DFT results

trigonal selenium (P3_221, no. 154), -2.25% uniaxial strain along [11-20], other dimensions held | revPBE+D3 | calculated electronic band gap 0.49 eV [lab value: unstrained Se (P3121): band gap 1.86 eV]
hafnium diselenide (HfSe2), sheet | HSEsol | calculated electronic band gap 1.27 eV
ordered Hf0.5Ti0.5O2 (P-4m2, no. 115), at 5 GPa | PBE0 | calculated electronic band gap 4.62 eV [lab value: Hf0.5Ti0.5O2 (orthorhombic, Pbcn): optical gap 3.42 eV (film, as deposited, indirect allowed transition, XPS Hf:Ti 0.48:0.52, optical absorption)]
Sc4AlGaN6 (C2/m), +2.4% biaxial strain in the (001) plane | r²SCAN | calculated electronic band gap 1.00 eV
InScZnO4 (R3m, no. 160), +2% biaxial strain in the (0001) plane, other dimensions held | LDA | calculated electronic band gap 1.77 eV
SnSi9 (I-4m2), -0.5% uniaxial strain along [001] | PBE0 | calculated electronic band gap 1.47 eV
Cs4MgAs2Cl12 (R-3m, no. 166) | HSE06@PBE | calculated electronic band gap 4.14 eV
CdHgTe2 (P3m1), +1% biaxial strain in the (0001) plane | HSE06 | calculated electronic band gap 0.36 eV
ordered Mg0.75Cd0.25 (Pm-3m, no. 221), +2.4% uniaxial strain along [001], other dimensions held | PBEsol | calculated electronic band gap 0.00 eV
wurtzite AlN (P63mc) | PBE | calculated electronic band gap 4.01 eV [lab value: band gap 6.2 eV (2H, 300 K)]
cubic lanthanum aluminate, at 12 GPa | HSE06 | calculated electronic band gap 5.06 eV [lab value: LaAlO3 (perovskite) at ambient pressure: band gap 5.6 eV (d-state bandgap)]
Y6ScGaN8 (C2/m), +1% uniaxial strain along [001] | PBE | calculated electronic band gap 0.40 eV